{"compound": "amorphous HfO2 film surface with an areal OH density of 6.7/nm²", "system": "reaction O-H* + Hf(NMe2)4 → O-Hf(NMe2)3* + HNMe2 (Hf(NMe2)4 = tetrakis(dimethylamido)hafnium) at a full inhibitor layer of 3-hexyne (bound by hexyne + H* → C6H11*; 2.5 per nm²), less one molecule per cell,, 1.19 nm² supercell", "method": "HSE06-D3(BJ)//r2SCAN+rVV10", "remark": "not checked against measurements; one patch of a glass that a learned potential made", "apparent barrier (transition state vs. separated reactants) [eV]": -0.82, "surface reaction barrier starting from the adsorbed state [eV]": 0.34, "shift of the transition-state energy by the inhibitor, inhibited less uninhibited surface, each at its best site [eV]": 1.23, "reaction energy to the adsorbed products, relative to the separated reactants [eV]": -1.83, "ΔE_r for non-interacting reactants going to non-interacting products [eV]": -1.51}
{"compound": "model Ru native oxide: disordered RuO2 overlayer on Ru(0001), 3.8 OH per nm²", "system": "reaction MoCl5 → MoCl4* + Cl* at a full inhibitor layer of bis(dimethylamino)dimethylsilane (bound by SiMe2(NMe2)2 + H* → SiC4H12N* + C2H7N; 1.9 per nm²), 1.57 nm² supercell", "method": "optB88-vdW//r2SCAN+rVV10", "remark": "not checked against measurements; from a constrained structure, not a true saddle; its electronic state is in doubt; one patch of a glass that a learned potential made; other bonds change too", "apparent barrier (transition state vs. separated reactants) [eV]": -1.44, "shift of the transition-state energy by the inhibitor, inhibited less uninhibited surface, each at its best site [eV]": 0.55}